DFT results

DFT-HSE06 predicts that GaSn2Br5 in P21/c has a calculated least direct gap of 2.55 eV.
DFT-HSE06 gives CsYTe2 in R3m a calculated least direct gap of 2.53 eV.